Computed values

According to rev-vdW-DF2, CH3O on Si-terminated t-MoSi2(112) (1.24 nm² cell) (remark: not checked against measurements) has a mean formation energy per adsorbate (0.8 per nm², against CH4(g), H2O(g) and H2(g)) of -0.33 eV, a mean formation energy per adsorbate (2.4 per nm², against CH4(g), H2O(g) and H2(g)) of -0.30 eV and a mean formation energy per adsorbate (4.8 per nm², against CH4(g), H2O(g) and H2(g)) of -0.27 eV.
At the rev-vdW-DF2 level, an adlayer of Cp on Ni/Si-terminated NiSi(010) (axes b < a < c) (1.16 nm² cell) (remark: not checked against measurements) shows a mean formation energy per adsorbate (0.9 per nm², against CH4(g) and H2(g)) of 4.19 eV, a mean formation energy per adsorbate (1.7 per nm², against CH4(g) and H2(g)) of 4.36 eV, a mean formation energy per adsorbate (2.6 per nm², against CH4(g) and H2(g)) of 4.50 eV and a mean formation energy per adsorbate (3.5 per nm², against CH4(g) and H2(g)) of 4.73 eV.
According to rev-vdW-DF2, an adlayer of atomic C on Al/Ir-terminated IrAl(110) (1.02 nm² cell) (remark: not checked against measurements) has a mean formation energy per adsorbate (1.0 per nm², against CH4(g) and H2(g)) of 2.34 eV, a mean formation energy per adsorbate (3.9 per nm², against CH4(g) and H2(g)) of 2.68 eV, a mean formation energy per adsorbate (4.9 per nm², against CH4(g) and H2(g)) of 2.82 eV and a mean formation energy per adsorbate (5.9 per nm², against CH4(g) and H2(g)) of 2.88 eV.
At the RPBE//rev-vdW-DF2 level, C overlayer of adatoms on Al-terminated Al3Ti(110) (1.4 nm² cell) (remark: not checked against measurements; the surface itself rearranges; at best metastable in rev-vdW-DF2; lies above a mixture of thinner and denser layers in rev-vdW-DF2) shows a mean formation energy per adsorbate (6.4 per nm², against CH4(g) and H2(g)) of 2.37 eV.